Within r2SCAN + one-dimensional multiphonon theory with HSE06 coupling, interstitial Ti in monoclinic HfO2 (P21/c) (net spin 1 μB at charge -1 and 0 μB at charge -2) (remark: one charge would lose its carrier to a band; such values missed their lab check badly, and real capture can be far faster) is found to have a direct multiphonon electron capture cross-section at room temperature, charge state -1 of 7.8e-20 cm². Pd on Si's site in β-Si3N4 (P63/m) (net spin 2 μB at charge 0 and 3 μB at charge -1) was studied in DD-r2SCAN + one-dimensional multiphonon theory with HSE06 coupling (remark: the spin is unsure; other routes probably dominate; such values missed their lab check badly, and real capture can be far faster), where its direct nonradiative multiphonon hole capture cross section at room temperature, initial charge state -1 equals 2.7e-18 cm². Within HISS + one-dimensional multiphonon theory with HSE06 coupling, a Cr substitutional on Al in alpha-Al2O3 (net spin moment: 1 μB for charge +2, 2 μB for charge +1) (remark: such values missed their lab check badly, and real capture can be far faster) is found to have a direct nonradiative multiphonon hole capture cross section at room temperature, initial charge state +1 of 1.6e-22 cm². A Li substitutional on Zn in GaInO4Zn (P2/m, monoclinic) (cation-ordered cell, M = 2 μB at charge +1, M = 1 μB at charge 0) was studied in HISS + one-dimensional multiphonon theory with HSE06 coupling (remark: from an extrapolated curve; other routes probably dominate; such values missed their lab check badly, and real capture can be far faster), where its direct multiphonon electron capture cross-section at room temperature, charge state +1 equals 1e-24 cm². N on the Al site in wurtzite AlN (P6_3mc, hexagonal) (total magnetic moment 2 μB for q = -2 and 1 μB for q = -3, metastable configuration at q = -3) was studied in HISS + one-dimensional multiphonon theory with HSE06 coupling (remark: such values missed their lab check badly, and real capture can be far faster), where its direct multiphonon electron capture cross-section at room temperature, charge state -2 equals 9.1e-19 cm². A substitutional C atom adjacent to an interstitial H atom in Ge-I (total magnetic moment 1 μB for q = 0 and 0 μB for q = -1, metastable configuration at q = 0) was studied in HSE06 + one-dimensional multiphonon theory (remark: it has rearranged away from the named sites; from an extrapolated curve; such values missed their lab check badly, and real capture can be far faster), where its direct multiphonon electron capture cross-section at room temperature, charge state 0 equals 1.9e-15 cm², its direct multiphonon electron capture cross-section at 150 K, charge state 0 equals 3.5e-16 cm², its direct multiphonon electron capture cross-section at 450 K, charge state 0 equals 3.2e-15 cm², its direct multiphonon electron capture coefficient at room temperature for the defect in charge state 0 equals 4.8e-08 cm³/s and its E_σ for electron capture near 300 K, initial charge state q = 0 equals 0.04 eV. An interstitial H atom in m-O2Zr (total magnetic moment 1 μB for q = 0 and 0 μB for q = -1, metastable configuration at q = 0) was studied in HSE06 + one-dimensional multiphonon theory (remark: one charge is never the lowest (negative U); the host also self-traps holes; other routes probably dominate; near or past the s-wave limit, so it only shows fast capture; depends on where the coupling is taken; such values missed their lab check badly, and real capture can be far faster), where its direct nonradiative multiphonon hole capture cross section at room temperature, initial charge state -1 equals 8.4e-16 cm², its direct nonradiative multiphonon hole capture cross section at T = 150 K, initial charge state -1 equals 8.6e-16 cm², its direct nonradiative multiphonon hole capture cross section at T = 450 K, initial charge state -1 equals 1.3e-15 cm², its C_p (300 K, direct multiphonon capture, defect charge q = -1 before capture) equals 5.4e-09 cm³/s and its local Arrhenius activation energy of the cross-section for capturing a hole at charge -1, near 300 K equals 0.02 eV. Within r2SCAN + one-dimensional multiphonon theory with HSE06 coupling, interstitial N in 4H-SiC (P63mc) (net spin 0 μB at charge +1 and 1 μB at charge 0) (remark: other routes probably dominate; such values missed their lab check badly, and real capture can be far faster) is found to have a direct multiphonon electron capture cross-section at room temperature, charge state +1 of 2.3e-22 cm². An interstitial Ir atom in c-Si (net spin moment: 1 μB for charge 0, 0 μB for charge -1) was studied in DD-r2SCAN + one-dimensional multiphonon theory with HSE06 coupling (remark: such values missed their lab check badly, and real capture can be far faster), where its direct multiphonon electron capture cross-section at room temperature, charge state 0 equals 1.4e-19 cm². Within DD-r2SCAN + one-dimensional multiphonon theory with HSE06 coupling, an O vacancy adjacent to an O vacancy in c-In2O3 (total magnetic moment 1 μB for q = +3 and 0 μB for q = +2, metastable configuration at q = +3) (remark: one charge is never the lowest (negative U); the pair isn't bound at some charges; from an extrapolated curve; such values missed their lab check badly, and real capture can be far faster) is found to have a direct multiphonon electron capture cross-section at room temperature, charge state +3 of 4.6e-17 cm². A Si vacancy in sinoite (N2OSi2) (total magnetic moment 0 μB for q = -2 and 1 μB for q = -3, metastable configuration at q = -3) was studied in r2SCAN + one-dimensional multiphonon theory with HSE06 coupling (remark: a lower electronic state was found; the carrier changes its orbital on the way; one vibration describes it poorly; from an extrapolated curve; the repulsion is overstated; depends on where the coupling is taken; such values missed their lab check badly, and real capture can be far faster), where its direct multiphonon electron capture cross-section at room temperature, charge state -2 equals 1.9e-23 cm². A substitutional Ga atom in C (Fd-3m, cubic) (net spin moment: 2 μB for charge +1, 1 μB for charge 0) was studied in DD-r2SCAN + one-dimensional multiphonon theory with HSE06 coupling (remark: from an extrapolated curve; such values missed their lab check badly, and real capture can be far faster), where its direct nonradiative multiphonon hole capture cross section at room temperature, initial charge state 0 equals 2.9e-14 cm².